DFT results

DFT-PBEsol run on L12 MnPt3 in Pm-3m, substitutional Ge impurity at the Mn site (Ge_Mn), 1 in 8 finished: substitution energy = 0.24 eV
r2SCAN+rVV10 run on cubic NbNi5 in F-43m, substitutional Mo impurity at the Nb site (Mo_Nb), 1 in 4 finished: substitution energy = 1.32 eV
DFT-r2SCAN run on rock-salt InAs in Fm-3m, Pd substituting for In, 1 in 16 (remark: doubtful) finished: substitution energy = -0.10 eV
vdW-DF2 run on hexagonal Hf3Cu4Si2 in P-62m, substitutional Ni impurity at the Cu site (Ni_Cu) (12-fold site), 1 in 12 (remark: doubtful: it includes the strain energy of another functional's geometry) finished: substitution energy = -0.58 eV
r2SCAN+rVV10 run on tetragonal Ba3Ir4Ge4 in I-42m, substitutional Co impurity at the Ir site (Co_Ir), 1 in 12 (remark: doubtful: it includes the strain energy of another functional's geometry) finished: substitution energy = 1.02 eV
DFT-r2SCAN run on NbMn4In in F-43m, Ge substituting for In, 1 in 4 (remark: doubtful) finished: substitution energy = 1.65 eV
AM05 run on orthorhombic SrGaP in Pnma, substitutional Cl impurity at the P site (Cl_P), 1 in 8 (remark: doubtful: it includes the strain energy of another functional's geometry) finished: substitution energy = -0.37 eV
DFT-PBEsol run on NaCdSb in P4/nmm, Al substituting for Cd, 1 in 8 (remark: doubtful) finished: substitution energy = 0.35 eV
DFT-PBEsol run on Ca2Zn7In in C222, Cd substituting for Zn (site 3 of 5), 1 in 21 finished: substitution energy = -0.04 eV
MACE-MPA-0 (machine-learned potential) run on tetragonal SrLa2S2F4 in I4/mmm, substitutional As impurity at the S site (As_S), 1 in 8 finished: substitution energy = 2.74 eV
DFT-r2SCAN run on NbRh2Pt in P4/mmm, V substituting for Nb, 1 in 8 finished: substitution energy = 0.87 eV
DFT-r2SCAN run on rhombohedral Ta2VFe3 in R-3m, substitutional W impurity at the vanadium site (W_V), 1 in 4 (remark: doubtful) finished: substitution energy = 0.78 eV
MACE-MPA-0+D3(BJ) (machine-learned potential) run on triclinic As2Te3 in P-1, substitutional Si impurity at the As site (Si_As), 1 in 14 (remark: doubtful) finished: substitution energy = 0.17 eV
DFT-PBEsol run on BaZnIn4 in P21/m, Eu substituting for Ba, 1 in 4 finished: substitution energy = 0.07 eV
DFT-HSE06 run on chalcopyrite CdGeP2 in I-42d, Pb substituting for Ge, 1 in 8 (remark: doubtful: it includes the strain energy of another functional's geometry) finished: substitution energy = 1.02 eV
DFT-PBEsol run on tetragonal CaCoSi in P4/nmm, substitutional Rh impurity at the Co site (Rh_Co), 1 in 8 finished: substitution energy = -0.74 eV
MACE-MPA-0 (machine-learned potential) run on tetragonal Nb2Ni in I4/mcm, substitutional Zr impurity at the Nb site (Zr_Nb), 1 in 16 finished: substitution energy = -0.11 eV
vdW-DF run on trigonal YCr2O6 in P-31m, substitutional Ti impurity at the Cr site (Ti_Cr), 1 in 6 (remark: doubtful: it includes the strain energy of another functional's geometry) finished: substitution energy = -3.27 eV
WC run on orthorhombic WCrO4 in Cmmm, substitutional Bi impurity at the W site (Bi_W), 1 in 4 (remark: not the ground state; doubtful: it includes the strain energy of another functional's geometry) finished: substitution energy = 3.95 eV
DFT-r2SCAN run on cubic Pt3In7 in Im-3m, substitutional Cu impurity at the In site (Cu_In) (4-fold site), 1 in 28 (remark: doubtful) finished: substitution energy = 1.38 eV
DFT-PBEsol run on paratellurite (TeO2), substitutional Cr impurity at the Te site (Cr_Te), 1 in 8 finished: substitution energy = -1.06 eV
DFT-r2SCAN run on Ge7Si7C2 in P1, In substituting for Si (site 2 of 7), 1 in 14 (remark: doubtful) finished: substitution energy = 1.05 eV
DFT-HSE06 run on rhombohedral GeSb2Te4 in R3m, substitutional Ti impurity at the Ge site (Ti_Ge), 1 in 7 (remark: doubtful: it includes the strain energy of another functional's geometry) finished: substitution energy = -0.94 eV
DFT-HSE06 run on tetragonal PtNi5Sn2 in I4/mmm, substitutional In impurity at the Sn site (In_Sn), 1 in 8 (remark: doubtful: it includes the strain energy of another functional's geometry) finished: substitution energy = 0.50 eV